First-principles data

Within GFN1-xTB (tight binding), GeSi2N4 (Pm) (+3% uniaxial strain along [010], other dimensions held) is found to have an energy difference ΔE with respect to the unstrained lattice of 10.84 meV/atom and a uniaxial stress σ (positive in tension) of 9.562 GPa.
hcp Ag (P6₃/mmc) (+1.5% biaxial strain parallel to (11-20)) was studied in rVV10 (remark: doubtful), where its energy difference ΔE with respect to the unstrained lattice equals 3.605 meV/atom.
Within PET-MAD-S 1.6 (machine-learned potential), orthorhombic CHf₃N₃Zr (Pmm2) ((001) biaxial strain, ε_∥ = -3%, ε_⊥ = 0) is found to have an energy difference ΔE with respect to the unstrained lattice of 40.48 meV/atom and an avg. in-plane stress (+ = tension) of -19.40 GPa.
hollandite Ir₄KO₈ (I4/m) (-3% biaxial strain parallel to (001)) was studied in PBE (remark: doubtful), where its energy difference ΔE with respect to the unstrained lattice equals 15.27 meV/atom.